1. AlN, B_Al–Hf_Al pair, charge -1, atom: N with 1 B at 1.67 Å, 2 Al at 1.89 Å and 1 Hf at 2.07 Å, 1.7 Å from the defect: DFT (r2SCAN) (remark: the ground state's spin is unsure) Bader charge of N (ground state) -2.12 e, change in the Bader charge of N (from the perfect crystal) 0.28 e